* zinc selenide (F-43m, #216), fully relaxed (111)[1-10] shear deformation: DFT-PBEsol true shear stress (at 1.4% shear strain) 0.30 GPa, true shear stress (at 3.5% shear strain) 0.76 GPa, true shear stress (at 7% shear strain) 1.50 GPa, true shear stress (at 10.5% shear strain) 2.18 GPa, true shear stress (at 14% shear strain) 2.78 GPa, true shear stress (at 17.5% shear strain) 3.30 GPa
* gallium arsenide, vacancy–B complex (Vac_Ga–B_Ga), charge -1, spin 1, about Cs symmetry, nucleus: As with 4 Ga at 2.45 to 2.48 Å, 6.87 Å from the atom with the most spin, mean of 2 alike: hybrid DFT (HSE06) quadrupole coupling eQVzz/h of ⁷⁵As 14.1 MHz, field-gradient asymmetry η 0.65, net spin on the atom (in its Voronoi cell) 0.042 electrons, net s spin on the atom (in its PAW sphere) 0.001 electrons, net p spin on the atom (in its PAW sphere) 0.025 electrons
* amorphous gallium-zinc oxide (5:1 Ga:Zn), O atom (of a hydroxyl; neighbours Ga at 2.01 Å (which has 5 O), Ga at 2.11 Å (5 O), Zn at 2.19 Å (4 O); H at 0.967 Å; 0.97 Å from the defect) at interstitial H (charge -1; as a hydroxyl; nearest metals Ga at 2.5 Å, Zn at 2.6 Å, Ga at 2.7 Å, Zn at 2.8 Å and Ga at 3.0 Å): DFT (r2SCAN) (remark: not checked against measurements; a learned potential made the glass; metals trap two of the electrons; without the cell's charged background, about 0.2 eV higher per unit of positive charge; with the core hole its sign may differ) initial-state O 1s binding-energy shift (relative to its element's mean in the defect-free film) 0.34 eV, initial-state O 1s binding-energy shift (relative to the same atom without the defect) 0.40 eV
* ruthenium (P63/mmc, #194), Mn impurity on the (0001) surface, unreconstructed vicinal (01-19) surface, close-packed B steps (triangular microfacet) alternating with A steps, mean terrace width 10.5 Å, Mn substituting for a surface Ru atom at the terrace center, one Mn per 8.1 Å of step length: DFT-PBEsol height above the unrelaxed terrace -0.04 Å, shortest Mn-Ru distance 2.58 Å